Computed values

Hf3Zr3ReBi2 [Ama2]
functional: DFT-r2SCAN
net spin moment: 0.00 μ_B/atom